- BaCo₂B₂ [I4/mmm, #139]: r²SCAN 5p orbital population per Ba atom (occupied states) 5.9, E_F-referenced center of mass of the occupied Ba 5p partial DOS -13.63 eV, 3d orbital population per Co atom (occupied states) 7.9, E_F-referenced center of mass of the occupied Co 3d partial DOS -2.22 eV, 2p orbital population per B atom (occupied states) 2.7, E_F-referenced center of mass of the occupied B 2p partial DOS -3.19 eV
- Bi₂In₂Se₅ [P-3m1, #164]: r²SCAN+rVV10 6s orbital population per Bi atom (occupied states) 2.0, E_F-referenced center of mass of the occupied Bi 6s partial DOS -11.31 eV, 6p orbital population per Bi atom (occupied states) 2.4, 5s orbital population per In atom (occupied states) 1.4, E_F-referenced center of mass of the occupied In 5s partial DOS -4.77 eV, 5p orbital population per In atom (occupied states) 1.4
- Zn₃ScAlO₆ [R3m, #160]: r²SCAN 2p orbital population per O atom (occupied states) 5.2, barycentre of the filled part of the O 2p band referenced to the valence band edge E_v -2.99 eV
- MnSb₂O₆Se [C2/c, #15]: r²SCAN+U 2p orbital population per O atom (occupied states) 5.0, barycentre of the filled part of the O 2p band referenced to the valence band edge E_v -3.72 eV, 4p orbital population per Se atom (occupied states) 2.1, barycentre of the filled part of the Se 4p band referenced to the valence band edge E_v -5.69 eV
- ScPd₂Au₂ [C2/m, #12]: r²SCAN 3d orbital population per Sc atom (occupied states) 1.7, E_F-referenced center of mass of the occupied Sc 3d partial DOS -2.76 eV, 4d orbital population per Pd atom (occupied states) 9.4, E_F-referenced center of mass of the occupied Pd 4d partial DOS -2.61 eV, 5d orbital population per Au atom (occupied states) 9.7, E_F-referenced center of mass of the occupied Au 5d partial DOS -4.62 eV
- La₂WN₃ [Immm, #71]: r²SCAN 2p orbital population per N atom (occupied states) 4.0, E_F-referenced center of mass of the occupied N 2p partial DOS -3.73 eV
- CsRbBi₂O₄ [C2, #5]: r²SCAN 5p orbital population per Cs atom (occupied states) 5.9, barycentre of the filled part of the Cs 5p band referenced to the valence band edge E_v -7.28 eV, 4p orbital population per Rb atom (occupied states) 6.0, barycentre of the filled part of the Rb 4p band referenced to the valence band edge E_v -10.18 eV, 6s orbital population per Bi atom (occupied states) 1.6, barycentre of the filled part of the Bi 6s band referenced to the valence band edge E_v -8.51 eV
- Y₂MgPd₄Ga₃ [P-4m2, #115]: r²SCAN 4d orbital population per Y atom (occupied states) 1.9, E_F-referenced center of mass of the occupied Y 4d partial DOS -2.43 eV, 4d orbital population per Pd atom (occupied states) 9.3, E_F-referenced center of mass of the occupied Pd 4d partial DOS -3.58 eV, 4s orbital population per Ga atom (occupied states) 1.3, E_F-referenced center of mass of the occupied Ga 4s partial DOS -6.80 eV
- SrY₃Al₈ [P3m1, #156]: r²SCAN 4d orbital population per Y atom (occupied states) 2.2, E_F-referenced center of mass of the occupied Y 4d partial DOS -1.79 eV, 3p orbital population per Al atom (occupied states) 2.3, E_F-referenced center of mass of the occupied Al 3p partial DOS -2.92 eV
- Ag₂HgSiSeS₃ [Cm, #8]: r²SCAN 4d orbital population per Ag atom (occupied states) 9.8, barycentre of the filled part of the Ag 4d band referenced to the valence band edge E_v -3.22 eV, 5d orbital population per Hg atom (occupied states) 10, barycentre of the filled part of the Hg 5d band referenced to the valence band edge E_v -6.86 eV, 3p orbital population per Si atom (occupied states) 2.2, 4p orbital population per Se atom (occupied states) 4.7
- ScZr2Pt [Immm]: r²SCAN 3d orbital population per Sc atom (occupied states) 1.7, E_F-referenced center of mass of the occupied Sc 3d partial DOS -1.86 eV, 4d orbital population per Zr atom (occupied states) 3.2, E_F-referenced center of mass of the occupied Zr 4d partial DOS -1.69 eV, 5d orbital population per Pt atom (occupied states) 8.9, E_F-referenced center of mass of the occupied Pt 5d partial DOS -3.93 eV
- BaSrAg₂In₂ [P-3m1, #164]: r²SCAN 5p orbital population per Ba atom (occupied states) 6.0, E_F-referenced center of mass of the occupied Ba 5p partial DOS -13.96 eV, 4d orbital population per Ag atom (occupied states) 9.8, E_F-referenced center of mass of the occupied Ag 4d partial DOS -4.74 eV, 5s orbital population per In atom (occupied states) 1.6, E_F-referenced center of mass of the occupied In 5s partial DOS -5.33 eV
- C₁₃H₁₄AgBF₄N₂S₂ [P-1, #2]: r²SCAN+rVV10 2p orbital population per N atom (occupied states) 3.6, barycentre of the filled part of the N 2p band referenced to the valence band edge E_v -4.97 eV, 1s orbital population per H atom (occupied states) 0.7, barycentre of the filled part of the H 1s band referenced to the valence band edge E_v -5.95 eV, 3p orbital population per S atom (occupied states) 3.9, barycentre of the filled part of the S 3p band referenced to the valence band edge E_v -2.87 eV
- Mg₃Al [I4/mmm, #139]: r²SCAN 3p orbital population per Al atom (occupied states) 3.5, E_F-referenced center of mass of the occupied Al 3p partial DOS -2.59 eV
- RbLiThS₃ [Cmcm, #63]: r²SCAN+rVV10 4p orbital population per Rb atom (occupied states) 6.0, barycentre of the filled part of the Rb 4p band referenced to the valence band edge E_v -9.54 eV, 6d orbital population per Th atom (occupied states) 2.3, 5f orbital population per Th atom (occupied states) 0.7, barycentre of the filled part of the Th 5f band referenced to the valence band edge E_v -0.70 eV, 3p orbital population per S atom (occupied states) 4.9
- CuNi₂IrO₆ [P1, #1]: r²SCAN+U 2p orbital population per O atom (occupied states) 5.0, barycentre of the filled part of the O 2p band referenced to the valence band edge E_v -3.84 eV
- C₇H₆BFO₃ [P-1, #2]: r²SCAN+rVV10 2p orbital population per O atom (occupied states) 4.8, barycentre of the filled part of the O 2p band referenced to the valence band edge E_v -3.53 eV, 2p orbital population per F atom (occupied states) 5.3, barycentre of the filled part of the F 2p band referenced to the valence band edge E_v -5.49 eV